The (11-20) surface of YAlO3 (R-3c) (5.3 Å film) was studied in PBEsol, where its ionization energy equals 6.39 eV.

the (112̄0) trigonal AsIn₃P₂ surface (P3m1) (4.2 Å thick film) was studied in PBEsol, where its ionization energy equals 5.29 eV.

Within PBE, cubic BaCuH₆In (F4̄3m) is found to have a theoretical band gap of 0.00 eV.

trigonal AlInNSb (P3m1) was studied in PET-OMAD-S (machine-learned potential), where its formation energy equals -0.01 eV/atom.